DFT results

Q: What does mBEEF give for substitutional Rb on the Ba site (9-fold site) in Ba3 O9 Sc4 (space group R-3m) (dopant: Rb, 16.7%) (remark: doubtful: the moment doesn't fit the electron count, so bands are partly filled on this k-mesh)?
A: The total magnetization of the cell is 0.875 μ_B and the maximum spin magnetic moment on a single atom is 0.136 μ_B.

Q: What does OFR2 give for the (100) surface plane of Al2 As4 In3 P1 (space group Imm2) (4.1 Å thick layer)?
A: The electron affinity (EA) is 3.5 eV.

Q: What does DFT (r2SCAN) give for the (100) surface plane of Ca4 In1 Zn3 (space group I4/mmm) (5.2 Å thick layer)?
A: The surface energy σ is 0.7 J m-2.

Task: estimate the hybrid DFT (HSE06) result for the (11-20) surface of CaSn2Te3 (space group P-3m1) (4.5 Å film).
Answer: mean nearest-neighbor separation 2.938 Å, vertical distance between the film's topmost and bottommost nuclei 2.357 Å and shortest interatomic distance 2.906 Å

Q: What does rSCAN give for a neutral Sc-on-In antisite defect (site 3 of 3) in In3 N6 Sc2 Y1 (space group Pmm2) (relative to the pure elements, supercell of 24 atoms) (remark: doubtful: it includes the strain energy of another functional's geometry)?
A: The formation energy E$_f$ is -4.3 eV.

Task: estimate the DFT (r2SCAN) result for substitutional Bi on the Zr site in S1 Zr1 (space group P4/nmm) (on 1 of 16 sublattice sites).
Answer: DOS near E$_F$ (about ±0.4 eV) 0.550 states/eV per atom

Q: What does LAK give for ordered Si$_{0.5}$Sn$_{0.375}$Ge$_{0.125}$ (space group P-43m)?
A: The DOS near E$_F$ (about ±0.4 eV) is 0.013 states/eV per atom.

Task: estimate the mBEEF result for Mg1 Ni1 O2 (space group Pmmm).
Answer: maximum spin magnetic moment on a single atom 1.545 μ_B

Task: estimate the DFT (PBEsol) result for a 2D sheet of Cd1 I2.
Answer: valence band maximum below the vacuum level 6.3 eV

Q: What does hybrid DFT (HSE06) give for Ag1 B1 C4 P4 (space group P-43m)?
A: The G$_H$ is 3.56 GPa, the polycrystalline Young's modulus (Hill) is 10.20 GPa, the elastic stiffness c11 is 28.44 GPa, the elastic stiffness c12 is 23.89 GPa, the elastic stiffness c44 is 4.80 GPa and the Poisson's ratio ν$_H$ in the Hill approximation is 0.433.

Q: What does r²SCAN+D3(BJ)-ATM give for the (010) surface plane of Cs4 O4 Rh1 (space group C2/m) (13.2 Å thick layer)?
A: The valence band maximum below the vacuum level is 3.5 eV.

Task: estimate the DFT (r2SCAN) result for Ba4 Bi5 Sn2 (space group P2/m).
Answer: ΔE$_f$ -0.8 eV/atom

Q: What does DFT (LDA) give for the (110) surface of MnAgAl2 (space group P4/mmm) (9.8 Å film)?
A: The maximum spin magnetic moment on a single atom is 3.020 μ_B.

Q: What does DFT (PBEsol) give for Be2SnSiSb2As2 (space group P1)?
A: The G$_H$ is 40.99 GPa, the polycrystalline Young's modulus (Hill) is 101.4 GPa, the highest Γ-point phonon frequency of the simulation cell is 544.0 cm⁻¹, the mixing enthalpy with respect to I-4 Be$_2$SnSiAs$_4$ and I-4 Be$_2$SnSiSb$_4$ is 14.40 meV per atom, the Poisson's ratio ν$_H$ in the Hill approximation is 0.237 and the longitudinal sound velocity v$_l$ (polycrystalline) is 4.858 km/s.

Q: What does DFT (PBEsol) give for the (11-20) surface plane of Au3 Cu1 (space group R-3m) (4.3 Å thick layer)?
A: The calculated bandgap is 0.0 eV.
Experiment gives bulk Au3 Cu1 (ordered L1_2, Pm-3m) a band gap of 0 eV (metallic, no gap).

Task: estimate the r²SCAN+SOC result for RbWCl6 (space group R-3m).
Answer: DOS near E$_F$ (about ±0.2 eV) 1.053 states/eV per atom

Task: estimate the DFT (r2SCAN) result for substitutional Li on the Pd site in Ag1 Mg1 Pd2 (space group P4/mmm) (on 1 of 16 sublattice sites).
Answer: substitutional energy 0.0 eV

Task: estimate the DFT (PBEsol) result for a neutral Ti-on-Ba antisite defect in Ba2 O6 Ru1 Ti1 (space group P4/mmm) (supercell of 30 atoms).
Answer: spin polarization around the Fermi energy 6.46 %

Q: What does hybrid DFT (HSE06) give for the (100) surface plane of As2 Cd1 Sr2 (space group Cmc2$_1$) (8.8 Å thick layer)?
A: The electron affinity (EA) is 3.1 eV.

Q: What does DFT (r2SCAN) give for Nb3VAs4Te4 (space group C2)?
A: The atomic volume is 21 Å³/atom.

Q: What does DFT (r2SCAN) give for a neutral vacancy on the Zn sublattice (site 2 of 7) in ordered Hg$_{0.125}$Zn$_{0.875}$S (space group P3m1) (supercell of 48 atoms)?
A: The mean radial shift ⟨Δr⟩ of the defect's first neighbours (negative if inward) is -0.092 Å and the maximum atomic displacement in the host lattice is 0.300 Å.

Q: What does DFT (r2SCAN) give for Ba2 Li3 N4 Ta1 (space group C2/c)?
A: The atomic volume is 15 Å³/atom.

Q: What does DFT (PBEsol) give for substitutional Cl on the O site (site 2 of 4) in Ca1 O6 Ru2 Sr1 (space group Amm2) (on 1 of 18 sublattice sites)?
A: The DOS near E$_F$ (about ±0.4 eV) is 0.663 states/eV per atom.

Task: estimate the SG4 result for substitutional N on the C site (next to 1 Si and 3 Ti) in C4 Mo1 Si1 Ti2 (space group P3m1) (on 1 of 16 sublattice sites).
Answer: DOS near E$_F$ (about ±0.4 eV) 0.359 states/eV per atom

Q: What does DFT (r2SCAN) give for substitutional Y on the Ta site in Ba2 Bi1 O6 Ta1 (space group R-3) (on 1 of 4 sublattice sites)?
A: The substitutional energy is 2.7 eV.

Task: estimate the hybrid DFT (HSE06) result for Al1 Ga1 Ti1 (space group I4$_1$/amd).
Answer: calculated bandgap 0.0 eV

Task: estimate the DFT (r2SCAN) result for the (100) surface plane of N2 Sr1 Ti1 (space group P4/nmm) (9.6 Å thick layer).
Answer: electron affinity (EA) 1.9 eV

Task: estimate the DFT (PBEsol) result for substitutional Mo on the Ta site in Al1 Si1 Ta4 (space group I422) (on 1 of 16 sublattice sites).
Answer: DOS near E$_F$ (about ±0.4 eV) 0.637 states/eV per atom

Q: What does DFT (r2SCAN) give for substitutional Sb on the Ga site in rock-salt GaTe (space group Fm-3m) (on 1 of 16 sublattice sites)?
A: The a is 5.899 Å, the mean distance between the dopant and its 6 nearest neighbours is 3.029 Å and the volume change per atom is 1.758 %.

Q: What does HSE12s give for Ni1 Pd1 Ru2 Sn4 Ta4 (space group I-4)?
A: The atomic volume is 19 Å³/atom.

Task: estimate the DFT (PBEsol) result for the (010) surface of LaPdAuSn2 (space group P21/m) (6.9 Å film).
Answer: surface energy σ 1.1 J m-2

Q: What does DFT (LDA) give for the (100) surface plane of Al3 Co1 (space group P4$_2$/mnm) (12.4 Å thick layer)?
A: The work function is 4.4 eV.